Within rev-vdW-DF2//r2SCAN+rVV10, the reaction [C8H17O3P]H* + HfCp(NMe2)3 → [C8H17O3P]Hf(C5H5)(NMe2)2* + HNMe2 (HfCp(NMe2)3 = (cyclopentadienyl)tris(dimethylamido)hafnium) at a full inhibitor layer of octylphosphonic acid (bound by OctPO3H2 + OH* → PC8H17O3* + H* + H2O; 5.0 per nm²) on a-HfO2 slab with 6.7 surface OH per nm² (A = 1.19 nm² per cell) (remark: not checked against measurements; from a constrained structure, not a true saddle; one patch of a glass that a learned potential made; the reference layer relaxed to a lower form) is found to have a transition-state energy (relative to the separated reactants) of 7.65 eV and an activation barrier (from the adsorbed state) of 8.22 eV.